amorphous In-Ga-Zn-O (In:Ga:Zn = 10:1:1), O atom (bonded to 2 In and 1 Ga; 2.81 Å from the defect) at an O vacancy holding two H (charge +2; as one H on metal and a hydroxyl; the missing O was bonded to 2 In, 1 Ga and 1 Zn; nearest metals In at 2.1 Å, Zn at 2.2 Å, In at 2.2 Å, Ga at 2.4 Å and Ga at 3.7 Å); LAK on r2SCAN geometries (remark: such values missed their lab check; a learned potential made the glass); ¹⁷O quadrupole coupling constant (C_Q): 5.39 MHz
amorphous In-Ga-Zn oxide (In:Ga:Zn = 1:3:2), O atom (bonded to 2 In, 1 Ga and 1 Zn at 1.91 to 2.25 Å), defect-free, quenched sample 5; HSE06 on r2SCAN geometries (remark: such values missed their lab check; a learned potential made the glass); ¹⁷O quadrupole coupling constant (C_Q): -2.86 MHz
amorphous In-Ga-Zn-O (In:Ga:Zn = 5:1:3), O atom (bonded to 3 In and 1 Zn; 2.46 Å from the defect) at an O vacancy (charge +2; the missing O was bonded to 4 In; nearest metals In at 2.2 Å, In at 2.4 Å, In at 2.4 Å, In at 2.4 Å and Zn at 3.6 Å); HSE06 on r2SCAN geometries (remark: such values missed their lab check; a learned potential made the glass; the sign means little, as η is near 1); ¹⁷O quadrupole coupling constant (C_Q): 2.96 MHz
amorphous In-Ga-Zn-O (In:Ga:Zn = 5:1:6), O atom (bonded to 2 In, 1 Ga and 1 Zn; 2.64 Å from the defect) at an O vacancy holding one H (charge -1; as H on metal; the missing O was bonded to 1 In, 1 Ga and 2 Zn; nearest metals Zn at 2.0 Å, In at 2.1 Å, Zn at 2.3 Å, Ga at 2.4 Å and Zn at 2.9 Å); LAK on r2SCAN geometries (remark: such values missed their lab check; a learned potential made the glass; it may ionize in a larger cell; metals trap two of the electrons, and in HSE06 such forms are almost never as stable as charge +1); ¹⁷O quadrupole coupling constant (C_Q): 3.04 MHz
amorphous gallium-zinc oxide (1:5 Ga:Zn), O atom (bonded to 1 Ga and 2 Zn; 2.70 Å from the defect) at interstitial H (charge -1; as H on metal; nearest metals Zn at 1.7 Å, Zn at 2.0 Å, Zn at 2.2 Å, Zn at 3.0 Å and Ga at 3.2 Å); HSE06 on r2SCAN geometries (remark: such values missed their lab check; a learned potential made the glass; usually not the lowest form at this charge); ¹⁷O quadrupole coupling constant (C_Q): 5.05 MHz
amorphous indium-gallium oxide (1:1 In:Ga), O atom (bonded to 2 In and 1 Ga; 3.74 Å from the defect) at interstitial H (charge -1; as H on metal; nearest metals Ga at 1.7 Å, In at 2.0 Å, Ga at 3.3 Å, In at 3.3 Å and In at 3.4 Å); HSE06 on r2SCAN geometries (remark: such values missed their lab check; a learned potential made the glass; usually not the lowest form at this charge); ¹⁷O quadrupole coupling constant (C_Q): 3.98 MHz
reduced-density amorphous InGaZnO4 (ρ = 5.24 g cm⁻³), O atom (bonded to 1 In and 2 Ga; 2.69 Å from the defect) at an O vacancy (charge 0; the missing O was bonded to 2 Ga and 1 Zn; nearest metals Ga at 1.6 Å, Ga at 1.7 Å, Zn at 2.6 Å, Ga at 3.3 Å and Zn at 3.5 Å); LAK on r2SCAN geometries (remark: such values missed their lab check; a learned potential made the glass); ¹⁷O quadrupole coupling constant (C_Q): 5.48 MHz
amorphous In-Ga-Zn-O (In:Ga:Zn = 1:2:1), O atom (bonded to 2 Ga and 1 Zn; to 1 In, 2 Ga and 1 Zn without the defect; 1.89 Å from the defect) at an O vacancy (charge +2; the missing O was bonded to 2 Ga and 1 Zn; nearest metals Zn at 2.2 Å, Ga at 2.3 Å, Ga at 2.3 Å, Ga at 3.0 Å and Ga at 3.2 Å); LAK on r2SCAN geometries (remark: such values missed their lab check; a learned potential made the glass); ¹⁷O quadrupole coupling constant (C_Q): 3.92 MHz
amorphous In-Ga-Zn-O (In:Ga:Zn = 4:2:3), O atom (bonded to 1 In, 1 Ga and 2 Zn; 3.32 Å from the defect) at an O vacancy (charge +2; the missing O was bonded to 1 In, 1 Ga and 1 Zn; nearest metals Zn at 2.0 Å, Ga at 2.5 Å, In at 2.5 Å, Zn at 3.2 Å and Ga at 3.6 Å); LAK on r2SCAN geometries (remark: such values missed their lab check; a learned potential made the glass); ¹⁷O quadrupole coupling constant (C_Q): 3.38 MHz
amorphous In-Ga-Zn oxide (In:Ga:Zn = 1:3:6), O atom (bonded to 1 In, 1 Ga and 2 Zn; 3.90 Å from the defect) at interstitial H (charge -1; as a hydroxyl; nearest metals Zn at 2.4 Å, Ga at 2.4 Å, Zn at 2.6 Å, Ga at 2.9 Å and Zn at 3.2 Å); LAK on r2SCAN geometries (remark: such values missed their lab check; a learned potential made the glass; it may ionize in a larger cell; metals trap two of the electrons, and in HSE06 such forms are almost never as stable as charge +1); ¹⁷O quadrupole coupling constant (C_Q): -2.34 MHz
amorphous indium-zinc oxide (1:1 In:Zn), O atom (bonded to 2 In and 1 Zn; 3.21 Å from the defect) at an O vacancy (charge 0; the missing O was bonded to 1 In and 3 Zn; nearest metals Zn at 1.4 Å, Zn at 1.8 Å, Zn at 1.9 Å, In at 2.3 Å and Zn at 3.0 Å); LAK on r2SCAN geometries (remark: such values missed their lab check; a learned potential made the glass); ¹⁷O quadrupole coupling constant (C_Q): 4.40 MHz
amorphous In-Ga-Zn-O (In:Ga:Zn = 2:1:1), O atom (bonded to 1 In, 1 Ga and 1 Zn; 3.99 Å from the defect) at interstitial H (charge +1; as a hydroxyl; nearest metals Zn at 2.6 Å, In at 2.6 Å, In at 2.6 Å, Zn at 3.0 Å and Ga at 3.0 Å); HSE06 on r2SCAN geometries (remark: such values missed their lab check; a learned potential made the glass); ¹⁷O quadrupole coupling constant (C_Q): 4.11 MHz